the 4-cation-layer free-standing (110) slab of α-PbO$_{2}$-structured GeO$_{2}$ (Pbcn) (Miller indices referred to a 4.3 × 5.3 × 4.8 Å cell, 2 HF adsorbed per 33 Å² surface cell on each side) was studied in r²SCAN+rVV10 (remark: not checked against measurements), where its distance between cation planes 1 and 2, counting inward from the surface (average of top and bottom faces) equals 3.346 Å and its distance between cation planes 2 and 3, counting inward from the surface (average of top and bottom faces) equals 3.345 Å.

Within r²SCAN+rVV10, a free-standing (111) film of 5 cation layers cut from cubic P-43m ZrO2 (at -4.5% biaxial strain, bare, held to its symmetry) (remark: not checked against measurements; keeps its phase only while its symmetry is held) is found to have an interlayer spacing between cation layers 1 and 2 (numbered from the positively polarized surface) of 3.091 Å, an interlayer spacing between cation layers 2 and 3 (numbered from the positively polarized surface) of 3.159 Å, an interlayer spacing between cation layers 3 and 4 (numbered from the positively polarized surface) of 3.161 Å and an interlayer spacing between cation layers 4 and 5 (numbered from the positively polarized surface) of 3.157 Å.